B3LYP-D4/C-PCM run on SiH(SiH3)2-Br(aq), reactant state, dash marks the bond to be attacked finished: Si-Br distance (bond to the leaving group) = 2.293 Å
optB88-vdW//PBE0-D3(BJ) run on gas-phase reaction AlH2(acac) → AlH(acac) + H, acac: acetylacetonate (remark: not checked against measurements) finished: reaction enthalpy at 298 K = 342.9 kJ/mol
r²SCAN-D4//PBE0-D3(BJ) run on gas-phase reaction TiCp(NMe2)3 + H2O → Ti(NMe2)3(OH) + CpH (remark: not checked against measurements; the barrier from the reactants' complex may be much higher) finished: activation enthalpy at 298 K (one step, from separated reactants) = 62.9 kJ/mol
LDA run on Er-substituted polar orthorhombic HfO2 with Er on 6.25% of cation sites and 1.56% of the O sites vacant to compensate it, one Hf30Er2O63 quasi-random supercell as a single-domain (001) film, equibiaxial strain of -2%, Voigt axes set with 1 on the long axis and 3 on the polarization vector counted from the fluorite structure (remark: not checked against measurements) finished: elastic constant C44 = 92 GPa, elastic constant C55 = 97 GPa, elastic constant C66 = 142 GPa
ωB97M-V/SMD//B3LYP-D4 run on third transition state in the aqueous cleavage of the Si-Si bond of SiH2(OH)-SiH(SiH3)2 (a cluster model of silicon) by HF, 3 further explicit waters, etchant at 1 mol/L, associative path; at this point: 3 H transfers finished: intrinsic atomic orbital charge on the central Si = 1.43 e, intrinsic atomic orbital charge on the leaving Si = -0.27 e
HSE run on monoclinic ZrO2, vacancy–Cl complex (Vac_O–Cl_O), lowest-energy configuration for each charge state (remark: the supercell may bias an open shell's anisotropy; its two charges lie on unlike sites or axes; not checked against measurements) finished: transition level above the valence band top at a hydrostatic volume change of -1.5% (+3/+2) = 3.765 eV, transition level above the valence band top at a hydrostatic volume change of +1.5% (+3/+2) = 3.969 eV, transition level above the valence band top at +2% biaxial strain in the (001) plane (+3/+2) = 3.833 eV, transition level above the valence band top at -1% strain under uniaxial stress along [100] (+3/+2) = 3.826 eV, transition level above the valence band top at +1% strain under uniaxial stress along [100] (+3/+2) = 3.912 eV
harmonic transition-state theory on r²SCAN+rVV10//rev-vdW-DF2 run on splitting of chemisorbed CH2NH into adsorbed CHNH and a hydrogen adatom on Si-terminated CoSi2(111) (remark: the same calculation in rev-vdW-DF2 missed its lab check on barriers) finished: log10 of the forward rate constant in s⁻¹ (200 °C) = 4.7, log10 of the forward rate constant in s⁻¹ (300 °C) = 6.2, log10 of the forward rate constant in s⁻¹ (400 °C) = 7.3, log10 of the backward rate constant in s⁻¹ (300 °C, per site at unit coverages) = 4.8, log10 of the reaction probability per collision from the gas (300 °C) = 0.0
one-shot HSE06 on r²SCAN+rVV10 orbitals and geometries run on unsupported (110) nanosheet comprising 5 cationic layers of t-HfO2 (P42/nmc), symmetry-restricted bare slab, Miller indices for a 3.6 × 3.6 × 5.2 Å cell (remark: this method missed its lab check; keeps its phase only while its symmetry is held; the k-mesh can miss a band edge) finished: ionisation energy (from the bulk band edge, mean of both faces) = 8.99 eV
r²SCAN run on As substituting for Si at the Σ19 (331)[1-10] symmetric tilt grain boundary in diamond-cubic Si, substituting for Si 3.9 Å from the boundary plane, charge +1, one solute atom per 0.97 nm² (remark: not checked against measurements; no finite-size charge correction) finished: segregation energy from a substitutional site in bulk Si (negative if bound) = 0.00 eV
ωB97M-V//ωB97X-D3(BJ) run on gas-phase reaction e + IrOCl3 → IrCl3 + O⁺ + 2e (remark: not checked against measurements) finished: thermochemical threshold energy at 0 K = 17.44 eV
HSE06 on r²SCAN+rVV10 geometries run on TiO2:La,F (α-PbO2 structure, 1 La_Ti and 1 F_O per cell of 8 f.u.), lowest-energy configuration found, zero stress, space group P1 (remark: not checked against measurements; the α-PbO2-type cell is partly reconstructed; the α-PbO2-type cell's phonons weren't tested) finished: calculated band gap = 4.19 eV
LAK on r²SCAN geometries run on amorphous 4:1:1 indium-gallium-zinc oxide, O atom (bonded to 3 In and 1 Zn; to 3 In without the defect; 2.84 Å from the defect) at an O vacancy holding one H (charge -1; as H on metal; the missing O was bonded to 3 In and 1 Ga; nearest metals In at 1.6 Å, In at 1.7 Å, In at 2.5 Å, In at 3.3 Å and In at 3.4 Å) (remark: such values missed their lab check; a learned potential made the glass; it may ionize in a larger cell; metals trap two of the electrons, and in HSE06 such forms are almost never as stable as charge +1) finished: quadrupole coupling C_Q of ¹⁷O = -1.78 MHz
transition-state theory on RPBE//r²SCAN+rVV10 run on H-terminated Ge(110) (one H per surface Ge atom), etch step (*Ge)(*GeH)GeF2 + HF(g) + H2O(g) → (*Ge)GeF3 + *GeH2 + H2O(g) (HF breaking the Ge-Ge chain bond, with H2O as the proton's relay; once the site has reacted with 1 HF), periodic slab with a lateral area of 1.36 nm² (remark: r2SCAN+rVV10 missed its lab check on barriers) finished: log10 of the rate constant of crossing the barrier in s⁻¹ (from the adsorbed state, 25 °C) = -18.8, log10 of the rate constant of crossing the barrier in s⁻¹ (from the adsorbed state, 250 °C) = -5.9, log10 of the rate constant of crossing the barrier in s⁻¹ (from the adsorbed state, 600 °C) = 0.9
binary-encounter-Bethe (BEB) theory on Hartree-Fock orbitals with an ωB97M-V threshold run on gaseous InCl2Br, name: bromodichloroindium (remark: not checked against measurements) finished: peak total electron-impact ionization cross section = 13.1 Å², electron energy at the peak of the ionization cross section = 71 eV
r²SCAN-D4//ωB97X-D3(BJ) run on dissociative electron capture by gaseous ReOF2 to give ReOF⁻ and atomic fluorine (remark: not checked against measurements) finished: thermochemical threshold energy at 0 K = 3.53 eV
PBEsol + Boltzmann transport with a constant relaxation time run on IrTe2 (C2), r2SCAN structure, axes b < a < c (remark: the same calculation in r2SCAN missed its lab check on Hall coefficients for a constant mean free path; without dispersion, so weakly bound layers or chains may lie too far apart; the mean Hall coefficient's sign depends on the scattering that is assumed; so anisotropic that a polycrystal's value can lie far from the mean) finished: ordinary weak-field Hall coefficient at 295 K (negative if electron-like) (averaged over directions) = -6.62 ×10⁻¹⁰ m³/C
r²SCAN+rVV10//rev-vdW-DF2 run on elementary step MoH2(ads) + H(ads) → MoH(ads) + H2(ads) on tetragonal MoSi2(112) with Si termination (remark: the same calculation in rev-vdW-DF2 missed its lab check; probably too high; only an estimate, as no saddle converged) finished: activation barrier from the separately adsorbed reactants = 1.14 eV
PBEsol (partly with r²SCAN force constants) + T-matrix and Boltzmann transport run on 3C-SiC, Sn substitutional on Si, uncharged (remark: the same calculation in r2SCAN missed its lab check; may not be converged in the phonon mesh; from a small supercell, whose images affect the defect strongly) finished: lattice thermal conductivity at 300 K (1e17 defects/cm³) = 478 W/(m K), lattice thermal conductivity at 300 K (1e18 defects/cm³) = 447 W/(m K), lattice thermal conductivity at 300 K (1e19 defects/cm³) = 353 W/(m K), lattice thermal conductivity at 300 K (1e20 defects/cm³) = 194 W/(m K)
LAK on r²SCAN geometries run on a-InGaZnO4 (low density, 4.75 g/cc), O atom (bonded to 2 In and 1 Zn; 2.83 Å from the defect) at interstitial H (charge -1; as H on metal; nearest metals Ga at 1.6 Å, In at 2.9 Å, Zn at 2.9 Å, In at 3.1 Å and Zn at 3.1 Å) (remark: such values missed their lab check; a learned potential made the glass; the structure isn't a minimum in HSE06; usually not the lowest form at this charge; includes a lasting rearrangement of the glass) finished: quadrupole coupling C_Q of ¹⁷O = 4.83 MHz
r²SCAN+rVV10//rev-vdW-DF2 run on Ni(CH2CCH2) on Si-terminated NiSi2(111) (remark: the same calculation in rev-vdW-DF2 missed its lab check) finished: formation energy (against Ni(s), CH4(g) and H2(g)) = 3.02 eV
r²SCAN+rVV10 on rescaled rev-vdW-DF2 geometries run on stepped Ru(10-15) with one Ru atom at a depth of 0.8 Å replaced by Ni (remark: the same calculation in rev-vdW-DF2 missed its lab check on pure metals) finished: substitution energy (Ni taken from ferromagnetic solid Ni, Ru returned to solid Ru) = 0.12 eV, segregation energy (from the like site 3.9 Å deep, negative if this site is favored) = -0.31 eV
optB88-vdW//r²SCAN+rVV10 run on clean Mo(110) surface, reaction MoCl5 → MoCl4* + Cl* at a full inhibitor layer of HCOOH (bound by HCOOH → CHO2* + ½ H2; 7.2 per nm²), lateral cell area: 1.54 nm² (remark: not checked against measurements; the adsorbed precursor is ionized, so this holds only at about one per cell; the inhibitors move aside, over an unknown barrier) finished: activation barrier (from the adsorbed state) = 2.25 eV
TASK on r²SCAN geometries run on InAs (space group F-43m) doped with 2.8×10²⁰ cm⁻³ S occupying 1.56% of the As sublattice, ordered doping with neutral centers, lattice parameters constrained to undoped r2SCAN+rVV10 values, excluding spin-orbit coupling (remark: not checked against measurements) finished: number of free electrons per dopant = 1
ωB97M-V/SMD//B3LYP-D4 run on first transition state encountered when liquid water cleaves the Si-O bond of Si(OH)2F-OSiH3 (a cluster representing SiO2), 3 further explicit waters, in pure water, associative path; at this point: Si-O forms finished: Si-O Wiberg bond order (bond to the leaving group) = 0.69, intrinsic atomic orbital charge on the central Si = 1.94 e, intrinsic atomic orbital charge on the leaving O = -1.03 e, Si-O Wiberg bond order (forming bond) = 0.23